DFT results

La4FeCuCo2Ge8 (space group Cm)
functional: MACE-MPA-0 (machine-learned potential)
arithmetic mean of the Voigt and Reuss shear moduli: 43.12 GPa
Young's modulus E in the Hill approximation: 110.7 GPa
largest normal-mode wavenumber at the simulation cell's Brillouin-zone center: 274.9 cm^-1
ΔH_mix relative to La2FeCoGe4 (Amm2) and La2CuCoGe4 (Amm2): -8.749 meV/atom
Poisson's ratio (Voigt–Reuss–Hill average): 0.283
polycrystalline longitudinal sound velocity: 4.456 km/s

Hf3Zr4CN6 (space group P1), Vac_Zr⁰ defect (site 2 of 4), 28-atom host supercell, chemical potentials taken from the elemental phases
functional: HSE
remark: doubtful: it includes the strain energy of another functional's geometry
defect formation energy: 4.01 eV

ScCu5 (space group F-43m)
functional: AM05
DOS near EF (about ±0.4 eV): 0.516 states/eV per atom

NaLiBe2P2 (space group P-3m1), Vac_Na⁰ defect, 54-atom host supercell, chemical potentials taken from the elemental phases
functional: mBEEF
remark: doubtful: it includes the strain energy of another functional's geometry
defect formation energy: 2.34 eV

W3S4Te2 (space group Cm), Mo_W defect (next to 5 S and 1 Te), 1 of 9 replaced
functional: optB88-vdW
remark: doubtful: it includes the strain energy of another functional's geometry
substitution energy E_sub: -0.27 eV

Ti3GeO8 (space group P-4m2), Ta_Ti defect (site 1 of 2), 1 of 12 replaced
functional: HSE
calculated HOMO-LUMO energy gap ΔEHL: 0.000 eV

BaCu2SnSe4 (space group Ama2), In substituting for Sn, 1 in 4
functional: HSE
remark: doubtful: the k-mesh, or the interpolation on it, may be too coarse
calculated widest band gap in the vicinity of the Fermi level: 1.575 eV
lab value: undoped BaCu2SnSe4 (orthorhombic, Ama2): band gap = 1.72 eV

MgRh6Si4 (space group P-6m2), Ge substituting for Si (9-fold site), 1 in 12
functional: PBEsol+DMFT
largest persistent d-electron local moment in the paramagnet: 0.043 Bohr magnetons
maximum equal-time d-shell moment: 1.161 Bohr magnetons